According to ωB97M-V//ωB97X-D3(BJ), gaseous MoO(NEtMe) (name: (ethylmethylamido)oxomolybdenum) (remark: not checked against measurements) has an adiabatic ionization potential of 7.05 eV.
At the ωB97M-V//ωB97X-D3(BJ) level, gaseous Sr (name: strontium atom) (remark: not checked against measurements) shows an adiabatic ionization potential of 5.76 eV.
At the ωB97M-V//ωB97X-D3(BJ) level, gaseous GaMe(dmp) (name: (3-dimethylaminopropyl)(methyl)gallium) (remark: not checked against measurements) shows an adiabatic ionization potential of 4.67 eV.
At the B2GP-PLYP-D3(BJ)//ωB97X-D3(BJ) level, gaseous CF3 (name: trifluoromethyl radical) shows an adiabatic ionization potential of 9.07 eV and an adiabatic electron affinity of 1.66 eV.
According to r2SCAN-D4//ωB97X-D3(BJ), gaseous AlMe(nPr) (name: methyl(propyl)aluminium) has an adiabatic ionization potential of 5.95 eV.
According to CCSD(T)//ωB97X-D3(BJ), gaseous AlHMe (name: hydrido(methyl)aluminium) has an adiabatic ionization potential of 6.59 eV.
At the B2GP-PLYP-D3(BJ)//ωB97X-D3(BJ) level, gaseous Si(CF3)4 (name: tetrakis(trifluoromethyl)silane) (remark: not checked against measurements; the ion is at best metastable) shows an adiabatic ionization potential of 11.70 eV.
According to r2SCAN-D4//ωB97X-D3(BJ), gaseous GaHMeCl (name: chlorohydrido(methyl)gallium) (remark: not checked against measurements) has an adiabatic ionization potential of 9.59 eV, an adiabatic electron affinity of 0.66 eV and a vertical detachment energy (VDE) of the anion of 1.64 eV.
At the ωB97M-V//ωB97X-D3(BJ) level, gaseous VCl2(SH) (name: dichloro(sulfanyl)vanadium) (remark: not checked against measurements) shows an adiabatic ionization potential of 9.12 eV.
According to r2SCAN-D4//ωB97X-D3(BJ), gaseous SiF3Cl (name: chlorotrifluorosilane) has an adiabatic ionization potential of 12.50 eV.
At the B2GP-PLYP-D3(BJ)//ωB97X-D3(BJ) level, gaseous Sc(NH2) (name: amidoscandium) (remark: not checked against measurements; spin-contaminated) shows an adiabatic ionization potential of 6.19 eV, a vertical electron affinity (VEA) of 0.26 eV and an adiabatic electron affinity of 0.41 eV.
At the ωB97M-V//ωB97X-D3(BJ) level, gaseous AlCl(StBu) (name: (tert-butanethiolato)chloroaluminium) (remark: not checked against measurements) shows an adiabatic ionization potential with rearrangement of the cation of 6.50 eV.